Compound & Space group & Method & Result \\
\hline
Sc2Sb3Te3Br9 & P31m & r2SCAN+rVV10 & net magnetization 0.00 μ_B/atom \\
Sn$_{3}$Zn$_{3}$As$_{2}$P$_{4}$ & Cm & r2SCAN meta-GGA & ΔE vs. competing phases 55 meV atom⁻¹ \\
CuK$_{3}$O$_{3}$ & P6$_{3}$/m & r2SCAN meta-GGA & largest atomic magnetic moment 0.77 Bohr magnetons; μ_0M_s 0.17 T \\
Cs5Mn2O6 & C2/m & r2SCAN meta-GGA & mean atomic volume 24.3 Å³/atom \\